DFT results

When NaPd3H4 (space group Pbam) is calculated with DFT-r2SCAN, the ρ$_{calc}$ is 7.45 g cm⁻³, the formation energy with respect to competing phases is 46 meV/atom, the E$_{coh}$ per atom is 3.01 eV atom⁻¹ and the Fermi-level density of states is 0.15 per eV per atom. When orthorhombic HgAgPd$_{2}$ (space group No. 47) is calculated with DFT-r2SCAN, the ρ$_{calc}$ is 12.90 g cm⁻³, the E$_{coh}$ per atom is 3.05 eV atom⁻¹ and the Fermi-level density of states is 0.229 per eV per atom.